BiOF [R-3m], +3% shear strain between [1-100] and [0001] | rVV10 | theoretical direct band gap: 2.870 eV; vs experiment: unstrained BiOF (P4/nmm): band gap 3.64 eV
tetragonal dipotassium monoxide [P4<sub>2</sub>/mnm, no. 136] | HSE06 hybrid DFT | theoretical direct band gap: 1.877 eV
monoclinic C<sub>12</sub>H<sub>9</sub>NOS<sub>2</sub> [P2<sub>1</sub>/c, no. 14], under 2 GPa pressure | DFT-LDA | theoretical direct band gap: 2.552 eV
MgHfN2 [P3m1] | HSE06 hybrid DFT | theoretical direct band gap: 4.439 eV | VRH shear modulus G: 76.61 GPa | Young's modulus E in the Hill approximation: 201.9 GPa | second-order elastic constant C<sub>11</sub>: 362.5 GPa | second-order elastic constant C<sub>12</sub>: 130.6 GPa | second-order elastic constant C<sub>13</sub>: 74.69 GPa
Cu2MgCl4 [Aem2], at 2 GPa | HSE06 hybrid DFT | theoretical direct band gap: 3.021 eV
triclinic C<sub>6</sub>H<sub>10</sub>Br<sub>2</sub>HgN<sub>2</sub>S<sub>4</sub> [P-1, no. 2] | HSE06+D3 | theoretical direct band gap: 4.081 eV
tetragonal Yb<sub>4</sub>As<sub>2</sub>O [I4/mmm, no. 139] | GGA-PBEsol (remark: 4f levels left out) | theoretical direct band gap: 0.933 eV
monoclinic Al<sub>2</sub>SeSCl<sub>2</sub> [Pm, no. 6], +2.4% [010] uniaxial strain, lateral dimensions fixed | HSE06+D3 | theoretical direct band gap: 4.574 eV | median optical transition energy E<sub>med</sub>: 8.829 eV | strain energy: 3.529 meV atom⁻¹ | uniaxial tensile stress (negative in compression): 1.858 GPa
cubic Cs<sub>2</sub>RbScF<sub>6</sub> [Fm-3m, no. 225] | HSE06 hybrid DFT | theoretical direct band gap: 8.651 eV
orthorhombic Mg<sub>3</sub>Hg<sub>2</sub>Se<sub>2</sub>Te<sub>3</sub> [Imm2, no. 44] | HSE06 hybrid DFT | theoretical direct band gap: 1.447 eV
cubic LaAlF<sub>6</sub> [Fm-3m, no. 225], +2% [110] uniaxial strain | rSCAN | theoretical direct band gap: 7.280 eV
tetragonal Ba<sub>3</sub>Hf<sub>2</sub>Se<sub>7</sub> [I4/mmm, no. 139] | TASK | theoretical direct band gap: 1.535 eV
monoclinic Ag<sub>4</sub>Cd<sub>2</sub>SnGeS<sub>8</sub> [Pm, no. 6], under 3 GPa pressure | GGA-PBEsol | theoretical direct band gap: 0.446 eV
Pb3Sb2O8 [C2/m], -3% biaxial strain in the (001) plane | rev-vdW-DF2 | theoretical direct band gap: 1.865 eV
rhombohedral Si<sub>6</sub>H<sub>12</sub>N<sub>3</sub>OP [R3m, no. 160] | HSE06+D3 | theoretical direct band gap: 3.900 eV
trigonal Cd<sub>4</sub>STe<sub>3</sub> [P3m1, no. 156] | HSE06 hybrid DFT | theoretical direct band gap: 1.107 eV